DFT results

a-InGaO (In:Ga = 1:2), Ga atom (bonded to 6 O; 2.55 Å from the defect) at interstitial H (charge -1; as a hydroxyl; nearest metals Ga at 2.3 Å, Ga at 2.5 Å, In at 2.7 Å, Ga at 2.9 Å and In at 3.1 Å) by r2SCAN meta-GGA (remark: not checked against measurements; a learned potential made the glass; metals trap two of the electrons, and in HSE06 such forms are almost never as stable as charge +1; without the cell's charged background, about 0.2 eV higher per unit of positive charge; with the core hole its sign may differ) => initial-state Ga 1s core-level binding energy shift relative to the Ga average in the defect-free film -0.10 eV, defect-induced initial-state shift in the Ga 1s binding energy of the same atom 0.28 eV
biaxially strained (+1.5%) clean Si(001)-(2×1), reaction SiH2Cl2(g) → SiH2Cl* + Cl* (dissociative adsorption; the two halves go to the two atoms of one dimer) at whichever two nearby dimer atoms give the lowest path (bare Si and bare Si), 2.44 nm² surface cell by transition-state theory on HSE06-D3(BJ)//r2SCAN+rVV10 (remark: r2SCAN+rVV10 missed its lab check on barriers; a barrierless path may exist) => log10 r (r in s⁻¹ per free site), from the gas phase at 1 Torr and 400 °C 3.9, log10 r (r in s⁻¹ per free site), from the gas phase at 1 Torr and 600 °C 3.4, log10 r (r in s⁻¹ per free site), from the gas phase at 1 Torr and 800 °C 3.1, log10 r (r in s⁻¹ per free site), from the gas phase at 1 Torr and 1000 °C 2.9, log10 of the rate constant in s⁻¹ from the adsorbed state at 400 °C 11.2, log10 of the rate constant in s⁻¹ from the adsorbed state at 600 °C 11.4